Calculated properties

Crystal; Symmetry; Case; Method; Remark; Result
bare Ru(0001) slab; -; "bis(ethylcyclopentadienyl)ruthenium adsorbed on a full inhibitor layer of bis(dimethylamino)dimethylsilane (bound by SiMe2(NMe2)2 → SiC6H17N2* + ½ H2; 1.9 per nm²), surface cell area 1.57 nm²"; transition-state theory on rev-vdW-DF2//r²SCAN+rVV10; "not checked against measurements; with estimated vibrations"; log10 of the molecular desorption rate constant in s⁻¹ at 150 °C 11.9
an isolated pair of neutral Rh and Sb atoms; -; lowest electronic state found, relative to the separate atoms; scalar-relativistic ωB97M-V; not checked against measurements; "potential energy of interaction with the atoms 1.4 Å apart 44.06 eV; potential energy of interaction with the atoms 1.5 Å apart 27.21 eV; potential energy of interaction with the atoms 1.6 Å apart 16.04 eV; potential energy of interaction with the atoms 1.8 Å apart 4.276 eV; potential energy of interaction with the atoms 2 Å apart -0.214 eV; potential energy of interaction with the atoms 2.2 Å apart -1.500 eV"
amorphous InGaZnO₄ with a low mass density of 5.53 g cm⁻³; -; "O atom (bonded to 1 In, 2 Ga and 1 Zn; 3.84 Å from the defect) at interstitial H (charge +1; as a hydroxyl; nearest metals In at 2.7 Å, In at 2.7 Å, Ga at 2.9 Å, In at 3.6 Å and Ga at 4.0 Å)"; HSE06 on r²SCAN geometries; "such values missed their lab check; a learned potential made the glass"; ¹⁷O quadrupole coupling constant (C_Q) -3.07 MHz
clean Si(001)-2×1 with +1.5% in-plane biaxial strain; -; "reaction SiHCl3(g) → SiHCl2* + Cl* (dissociative adsorption; the two halves go to the two atoms of one dimer) at whichever two nearby dimer atoms give the lowest path (bare Si and bare Si), 2.44 nm² supercell"; rev-vdW-DF2//r²SCAN+rVV10; not checked against measurements; "precursor-state adsorption energy before reaction (negative = bound) -0.39 eV; reaction energy from separated reactants to product -2.32 eV"
α-cristobalite SiO₂(101) slab with single (Q3) silanols at a coverage of 4.9 nm⁻²; -; "N atom (in Cl2H3HfN2; bonded to H, N and Hf; accepting an H bond from O) of the adsorbed product of the step O-HfCl3* + N2H4 → O-HfCl2(NHNH2)* + HCl (earlier: HfCl4 binds at O-H and loses Cl as HCl), at a coverage of 0.61/nm²"; r²SCAN ΔSCF on r²SCAN+rVV10 geometries; "its lab check passed, but had no case like this; the product may have lower forms"; N 1s XPS binding energy referred to the vacuum level of the surface before adsorption and calibrated to a single measured peak 404.65 eV
RuH* + H* → Ru* + H₂* on an Al-terminated RuAl(100) slab; -; -; harmonic transition-state theory on rev-vdW-DF2; "this method missed its lab check on barriers; the saddle is only one stage's, and another may be higher; DFT didn't follow the whole path"; "log10 k_fwd (s⁻¹ per site, unit coverages) at 200 °C 9.2; log10 k_fwd (s⁻¹ per site, unit coverages) at 300 °C 10.5; log10 k_fwd (s⁻¹ per site, unit coverages) at 400 °C 11.4"
uncovered monoclinic HfO₂ (001); -; "etch step *HfF2 + HF(g) → *HfF2-F + H (on 1 O) (HF splitting its H-F bond; once the site has reacted with 2 HF), 1.06 nm² supercell"; HSE06-D3(BJ)//r²SCAN+rVV10; "not checked against measurements; the surface is metastable, as it has a lower form"; adsorption energy of the unreacted molecule (negative = exothermic) -0.46 eV
wurtzite AlN with Mg on 8.33% of the cation sites and Si on 8.33% of the cation sites; -; (0001) film at +3% biaxial strain, one quasi-random Al40Mg4Si4N48 cell; DFT (LDA); not checked against measurements; "basal-plane static dielectric constant at fixed strain 8.88; static dielectric constant along c at fixed strain 10.50"
the gas-phase dissociative ionization e⁻ + FeCp(SiH3)(CO) → Fe(SiH3)(CO) + Cp⁺ + 2 e⁻; -; -; PBE0-D3(BJ)//ωB97X-D3(BJ); not checked against measurements; thermodynamic threshold energy at 0 K 11.29 eV
gaseous HfCp2(NH2); -; name: amidobis(cyclopentadienyl)hafnium; ωB97M-V//ωB97X-D3(BJ); -; "weight of Hf-centered 5d orbitals in the vertical-ionization hole orbital 68 %; weight of Hf-centered 6s orbitals in the vertical-ionization hole orbital 14 %; weight of C-centered 2p orbitals in the vertical-ionization hole orbital 13 %; hole-orbital RMS radius (vertical ionisation) 1.8 Å"
niobium trialuminide (NbAl₃); I4/mmm; O diffusing interstitially, fast-diffusion direction, parallel to the (001) plane; RPBE + harmonic transition-state theory on rescaled r²SCAN geometries and vibrations; not checked against measurements; "common logarithm of the diffusion constant in m² s⁻¹ at 100 °C -13.4; common logarithm of the diffusion constant in m² s⁻¹ at 400 °C -10.3; common logarithm of the diffusion constant in m² s⁻¹ at 800 °C -8.8; effective activation energy of diffusivity, −k_B d(ln D)/d(1/T), at 400 °C 0.52 eV; log10 D_0 (D_0 in m²/s, T = 400 °C) -6.4"
the gas-phase dissociation ScBr2(NH2) → ScBr(NH2) + Br; -; -; CCSD(T)//ωB97X-D3(BJ); not checked against measurements; D_0 4.76 eV
wurtzite GaN with Sc on 25% of the cation sites, with the dopants confined to every second basal plane; -; stress-free, Ga36Sc12N48 cell, uniform polarization reversal through the layered hexagonal structure; HSE06 on r²SCAN+rVV10 geometries; -; calculated energy band gap (at the transition state) 2.26 eV
HCOO on Cp-precovered Mo(110) (2.3 Cp/nm²); -; supercell area of 1.75 nm²; optB88-vdW//rev-vdW-DF2; the same calculation in rev-vdW-DF2 missed its lab check on clean surfaces; formation energy E_f with respect to gaseous H₂O, CH₄ and H₂ -0.37 eV
Mn–Y pair (neutral atoms, isolated); -; state: lowest found, energy reference: free atoms; scalar-relativistic PBE0; not checked against measurements; "potential energy of interaction with the atoms 0.25 Å apart 10016.3 eV; potential energy of interaction with the atoms 0.3 Å apart 6654.2 eV; potential energy of interaction with the atoms 0.35 Å apart 4423.3 eV; potential energy of interaction with the atoms 0.4 Å apart 3053.1 eV; potential energy of interaction with the atoms 0.45 Å apart 2191.8 eV; potential energy of interaction with the atoms 0.5 Å apart 1607.6 eV"
Al₀.₇₅Sc₀.₂₅N:Hf with compensating cation vacancies, layered hexagonal with the layers fixed flat, cation-site fractions 6.25% Hf and 2.08% vacant; -; σ = 0, single SQS configuration, Al₃₂Sc₁₂Hf₃N₄₈; DFT-PBEsol; not checked against measurements; "lattice constant a 3.430 Å; cell length c 4.287 Å"
gas-phase reaction Al(CH3)3 + Si(NH2)(OSiH3)3 → Al(NHSi(OSiH3)3)(CH3)2 + CH4; -; "second reactant: a molecular model of an amino group on oxide; surface modeled: silicon oxynitride"; PW6B95-D3(BJ)//ωB97X-D3(BJ); not checked against measurements; Δ‡H at 298 K (singlet PES, referenced to separated reactants) -1.5 kJ mol⁻¹
ordered Hf₀.₅Zr₀.₅O₂; Pc; Cu dopant on a Hf site, polar orthorhombic phase, Hf and Zr in alternate (001) planes, charge +2, spin 3/2, about C1 symmetry, nucleus: O with 2 Hf at 2.08 to 2.16 Å, 1 Zr at 2.24 Å and 1 O at 2.31 Å, 5.03 Å from the atom with the most spin; r²SCAN on HSE06 geometries; "a lower, rearranged state exists; in a test radical the isotropic part was over 25% off the all-electron value"; "a_iso(¹⁷O) -20.2 MHz; electron–nuclear dipolar coupling constant T for ¹⁷O (A∥ = A_iso + 2T) -15.5 MHz"
4H-silicon carbide; P6₃mc; interstitial N paired with interstitial H, 4H polytype, charge +1, spin 1/2, about Cs symmetry, nucleus: C with 1 H at 1.09 Å, 1 N at 1.35 Å and 2 Si at 1.87 Å, 1.35 Å from the atom with the most spin; DFT-HSE06; -; "¹³C hyperfine tensor eigenvalue with the smallest absolute value -29.5 MHz; intermediate-magnitude principal value of the ¹³C hyperfine tensor 30.3 MHz; principal ¹³C hyperfine coupling constant of largest magnitude -32.8 MHz; core spin-polarisation contribution to the ¹³C Fermi contact term -21.4 MHz"
the first intermediate in the aqueous cleavage of the Si-Si bond of Si(SiH3)F2-SiH3 (a cluster model of silicon) by F⁻ with NH4⁺; -; "3 further explicit waters, etchant at 1 mol/L, its parts already together, associative path; at this point: adduct"; ωB97M-V/SMD//B3LYP-D4; -; "Wiberg index of the scissile Si–Si bond to the leaving group 0.92; IAO net charge q(Si) of the central atom 1.20 e; partial charge on the leaving silicon from intrinsic atomic orbital analysis 0.30 e"
platinum (Pt); Fm3̄m; S replacing Pt at the coherent twin interface with (111) twin plane; RPBE on r²SCAN geometries; "not checked against measurements; a lower structure may be missing"; segregation energy at the site closest to the fault plane (negative = bound) -0.127 eV
Si dangling bond (backed by three O) with P in place of the Si near the interface of SiO2 on Si0.75Ge0.25(110) strained to Si; -; a-SiO₂ side of interface 2, d = 4.3 Å; DFT-r2SCAN; "one site in one model; not checked against measurements"; passivation reaction energy (negative if exothermic) exchanging atoms with black P and Si (Fermi level at mid-gap of Si0.75Ge0.25) 0.80 eV